Computed values

Compound & Symmetry & Functional & Remark & net spin moment [Bohr magnetons per atom] \\
\hline
HgCu2SiTe2Se2 & C2, No. 5 & DFT (r2SCAN) & - & 0.00 \\
TiCuIn intermetallic & P6_3/mmc, No. 194 & DFT (r2SCAN) & - & 0.00 \\
tantalum vanadium boride (Ta3V2B6) & Cmmm, No. 65 & DFT (r2SCAN) & - & 0.00 \\
Cu3Ga intermetallic & I4/mmm, No. 139 & DFT (r2SCAN) & - & 0.00 \\
niobium molybdenum oxide (NbMoO4) & Cmmm, No. 65 & DFT (r2SCAN) & - & 0.00 \\
Ti5Co6In intermetallic & P-3m1, No. 164 & DFT (r2SCAN) & - & 0.42 \\
Hf5Ge2Sb2 & Cmce, No. 64 & DFT (r2SCAN) & - & 0.00 \\
Dy4Ni3Ir intermetallic & Pmm2, No. 25 & DFT (r2SCAN) & 4f moments left out & 0.00 \\
ZrNi4Ge2 & P42/mnm & DFT (r2SCAN) & - & 0.00 \\
magnesium tungsten oxide (Mg2WO5) & Cmcm, No. 63 & hybrid DFT (HSE06) & - & 0.00 \\
indium sulfide (In2S3) & I4_1md, No. 109 & r2SCAN+rVV10 & - & 0.00 \\
cesium gallium antimonide (Cs6GaSb3) & P2_1/m, No. 11 & DFT (r2SCAN) & - & 0.00 \\
AgBSe2 & Cc, No. 9 & r2SCAN+rVV10 & - & 0.00 \\
Ag2SiP2 & I-42d, No. 122 & hybrid DFT (HSE06) & - & 0.00 \\
Sc2GeTe4 & P2/m & r2SCAN+rVV10 & - & 0.00 \\
CrAu5 intermetallic & Cmmm, No. 65 & r2SCAN+rVV10 & - & 0.00 \\
vanadium cobalt arsenide (VCoAs) & Pnma, No. 62 & DFT (r2SCAN) & - & 0.00 \\
Sc2Si2O7 & P-1 & DFT (r2SCAN) & - & 0.00 \\
strontium yttrium scandium telluride (SrYScTe4) & Pnma, No. 62 & r2SCAN+rVV10 & - & 0.00 \\
yttrium gallium telluride (YGaTe2) & P2_1/m, No. 11 & r2SCAN+rVV10 & - & 0.00 \\
simple cubic As & - & r2SCAN+rVV10 & - & 0.00 \\
NbMnLaSrO6 & Pc, No. 7 & r2SCAN+U & - & 0.00 \\
Ti2NbAl5 intermetallic & I4/mmm, No. 139 & DFT (r2SCAN) & - & 0.00 \\
LiMgIrIn & F-43m & DFT (r2SCAN) & - & 0.00 \\